Simulation summary

Within PBE+U, GdGaOSe2 [Pca21] is found to have a largest on-site spin moment of 6.850 μ_B.
Within DFT (PBE), Fe9Co7 [Pm-3m, No. 221] (under uniaxial strain of -2.4% in the [110] direction) is found to have a cell volume per atom of 11.4 Å³ per atom.